First-principles data

Task: estimate the PBEsol on r2SCAN geometries result for Re on Ta's site in TaSi2 (P6222) (rich limits set by the pure elements or spontaneous vacancies, ignoring other compounds) (remark: not checked against measurements).
Answer: solution energy (Ta-rich, Re from bulk Re) 0.80 eV and solution energy (Si-rich, Re from bulk Re) -0.94 eV

Task: estimate the DFT-r2SCAN result for V on Si's site near the interface of SiO2 on the polar faces of 4H-SiC (1.3 Å into the 4H-SiC from interface 2, the C face, (000-1), of 4H-SiC against SiO2, at a site bonded to 4 C, Fermi level at the VBM of 4H-SiC, against bcc V and Si) (remark: one site in one model; includes a wider rearrangement of the stack; not converged with the cell's size; not checked against measurements).
Answer: formation energy (charge -2) 6.67 eV and formation energy (charge -3) 9.78 eV

Q: What does r2SCAN+rVV10//rev-vdW-DF2 give for the elementary step MoCl$_{5}$* → MoCl$_{4}$* + Cl* on H-covered Mo(321) with 10.8 preadsorbed H atoms per nm² (1.11 nm² cell) (remark: the same calculation in rev-vdW-DF2 missed its lab check on clean surfaces' barriers; it may split as it lands; the saddle has no imaginary mode on a rigid slab; the layer rearranges into a higher form than its reference, and a lower one may exist; further bonds break past the saddle)?
A: The activation barrier from the adsorbed reactant is 0.26 eV.

Q: What does DFT-PBEsol give for the (20-23) surface of Co (P63/mmc) (unreconstructed, terrace ending in a close pair of planes, vicinal to (10-11), second lowest-energy edge termination in PBEsol, whose least coordinated atom is Co with 7 neighbours) (remark: not checked against measurements)?
A: The surface energy is 3.0 J/m².
In experiments on Co (Fm-3m), the mean surface energy is 1.95 J/m² (solid at melting point).

Task: estimate the DFT-HSE06 result for polar orthorhombic (Pca21) ZrO2 with Mg on 6.25% of the cation sites and Nb on 12.5% of the cation sites (stress-free, one quasi-random Zr26Nb4Mg2O64 cell) (remark: not checked against measurements).
Answer: Hill bulk modulus 175 GPa and Hill shear modulus 97 GPa

Task: estimate the DFT-HSE06 result for the complex formed by a La-on-Hf substitution and a S-on-O substitution in monoclinic HfO$_{2}$ (P2$_{1}$/c) (in its lowest form at each charge) (remark: not checked against measurements).
Answer: transition level above valence band (+1/-1) 2.32 eV, pressure coefficient of the transition level's height above the valence band (+1/-1) -9 meV/GPa and pressure coefficient of the transition level's depth below the conduction band (+1/-1) 9 meV/GPa

Task: estimate the binary-encounter-Bethe (BEB) theory on G0W0 levels//ωB97X-D3(BJ) result for gaseous Mn(CO) (name: carbonylmanganese) (remark: not checked against measurements).
Answer: electron-impact ionization rate coefficient (Maxwellian electrons, kT = 2 eV) 1.1e-15 m³/s, electron-impact ionization rate coefficient (Maxwellian electrons, kT = 3 eV) 5.2e-15 m³/s, electron-impact ionization rate coefficient (Maxwellian electrons, kT = 5 eV) 2e-14 m³/s and electron-impact ionization rate coefficient (Maxwellian electrons, kT = 10 eV) 7.2e-14 m³/s

Task: estimate the RPBE result for a 6-atom Fe cluster on Pt(111) (unreacted with the surface) (remark: the same calculation in r2SCAN+rVV10 missed its lab check).
Answer: energy of the heaped or upright form less the flat-lying form 0.64 eV

Task: estimate the RPBE//r2SCAN+rVV10 result for the reaction Co* + 2 F* + CH4(g) → Co vacancy + CoF(CH3)(g) + HF(g) at a top Co atom (originally bonded to 5 F) on CoF$_{2}$(110) (1.25 nm² cell) (remark: r2SCAN+rVV10 missed its lab check on which materials etch; its electronic state is in doubt).
Answer: overall reaction energy per atom removed 3.32 eV

Q: What does HSE06-D3(BJ)//r2SCAN+rVV10 give for the reaction AsH2* → AsH* + H* (decomposition of an adsorbed fragment; the group's H moves to a surface P atom that is three or more bonds from its site, and its As atom bonds to a surface P atom that is three or more bonds from its site) at two bonded surface atoms (Ga-AsH2 and P-H) on otherwise clean GaP(110) (1.25 nm² cell) (remark: its electronic state is in doubt; its k-points omit Γ, so the gap may be too wide; the saddle may be that of another motion)?
A: The calculated gap of the thin slab with its surface states (at the transition state) is 0.49 eV.

Q: What does DFT-HSE06 give for the Ga vacancy-H complex in the near-interface region of Si$_{3}$N$_{4}$ on polar faces of Al$_{0.25}$Ga$_{0.75}$N (3.2 Å into the Al0.25Ga0.75N from interface 1, the metal face, (0001), of Al0.25Ga0.75N against Si3N4) (remark: one site in one model; a broken-symmetry spin state; this method missed its lab check)?
A: The transition level above valence band of Al0.25Ga0.75N (+1/0) is 0.84 eV.

Task: estimate the RPBE at r2SCAN's lattice result for the complex formed by an O-on-P substitution and a P-on-In antisite in InP (charge +1, C3v symmetry) (remark: further local modes may be missing).
Answer: mean distance from O to 3 In neighbours (for the defect's O, 64-site cell, one k-point) 2.188 Å and mean distance from P to 3 P neighbours (for the defect's P, 64-site cell, one k-point) 2.274 Å

Q: What does DFT-HSE06 give for the complex formed by an Y-on-Al substitution and a Zn-on-Al substitution in corundum (Al$_{2}$O$_{3}$) (charge 0, spin 1/2, about C1 symmetry)?
A: The net spin on all the Al atoms is -0.02 electrons, the net spin on all the O atoms is 1.00 electrons, the net spin on all the Y atoms is 0.01 electrons and the net spin on all the Zn atoms is 0.01 electrons.

Task: estimate the PBEsol (partly with r2SCAN force constants) + T-matrix and Boltzmann transport result for a Si-on-In substitution in InN (charge +1, no free-carrier scattering, 1e20 defects/cm³, averaged over directions) (remark: the same calculation in r2SCAN missed its lab check on dopants that give free carriers; the defect's scattering is probably a little low; the host's gap nearly or wholly closes in this functional).
Answer: reduction of the lattice thermal conductivity at 300 K 48 % and added thermal resistivity at 300 K 8.2 m K/kW

Task: estimate the optB88-vdW//rev-vdW-DF2 result for the reaction Ru(C6H6)(chd)* → Ru(cyclo[CH2CHCHCHCHCH])(C6H6)* + H* on Ru(10-15) precovered with 5.9 O per nm² (1.69 nm² cell, chd: 1,3-cyclohexadiene) (remark: the same calculation in rev-vdW-DF2 missed its lab check on clean surfaces' barriers; the barrier may be far too high, as the path may not begin at the reactant's lowest pose; the layer rearranges into a higher form than its reference, and a lower one may exist; the search may have missed a lower arrangement of the layer; the barrier may be too low, as DFT didn't follow the whole path; the clean surface's value is doubtful).
Answer: energy of the transition state less that on the clean surface, both relative to the gas 0.70 eV

Q: What does ωB97X-D3(BJ) give for the gas-phase ligand exchange Rh(C2H4)2Cp + Al(CH3)3 → Rh(C2H4)2(CH3) + Al(CH3)2Cp?
A: The reaction entropy at 298 K and 1 bar is 6.1 J/(mol K).